Computed values

compound; symmetry; system; functional; remark; calculated band gap [eV]; expt.
Hf1 N2 Ti1; #194; -; HSE06; -; 0.00; -
Cs2 I6 Po1; #225; (111) facet, 13.5 Å film; HSE06; -; 2.65; -
Fe1 Mn1 Sn4; #97; (100) facet, 6.5 Å film; LDA; -; 0.00; -
Pb1 S2 Se1 Sn2; #36; (110) facet, 11.3 Å film; HISS; doubtful: the cell's symmetry or starting geometry may have kept it from a lower structure; 2.06; -
CsPSSe2; Immm; -; HSE06; -; 2.40; -
Ba2IrO6; Fm-3m; -; LDA; -; 0.00; -
O1 Rb1 Tl1; #12; -; HISS+SOC; -; 2.23; -
F8 Mg1 Y2; #12; (001) facet, 4.3 Å film; HSE06; -; 9.31; -
In5 Nb2; -; (100) film, about 10 Å thick, with Zn for the outermost In; r2SCAN; -; 0.00; -
NbV3Mo2Si2; Pmm2; -; PBEsol; -; 0.00; -
Ag2 Cd1 Sc4 Zn1; #12; -; PBEsol; -; 0.00; -
Bi1 Ta1 Ti2; -; (110) film, about 12 Å thick; HSE06; -; 0.00; -
Pt1 Se1 Te1; #11; (010) facet, 3.9 Å film; r2SCAN; -; 0.00; -
Br1 Cs1 Hg1 I2; #11; -; HSE06; -; 3.25; -
Al1 Ge1 Te3; #36; -; r2SCAN+rVV10; -; 0.00; -
Eu1 F1 Sb1 Zn1; -; (100) film, about 8 Å thick, with As for the outermost Sb; HSE06; -; 1.24; -
Y2O2BrI; P4mm; sheet, 2 layers; LDA (VWN); -; 3.33; -
Bi2 Ge1 Se4; #166; -; HSE06; -; 0.86; -
Au3 Ba1 Tl3; #59; -; HSE06; -; 0.00; -
Cu1 Fe8 Mn1 Ni2 Pd4; #139; -; PBEsol; -; 0.00; -
Al1 La2 Mg1; #123; -; TASK; -; 0.00; -
Mg2 Ni1 Si1; #194; (11-20) facet, 4.1 Å film; HSE06; -; 0.00; -
BaAg2GeS4; I222; (010) surface, 10.3 Å film; HISS; -; 2.65; bulk BaAg2GeS4 (tetragonal, I-42m): band gap 2.12 eV
Hg1 Mg1 S3 Zn1; #44; (010) facet, 8.0 Å film; HSEsol; -; 2.48; -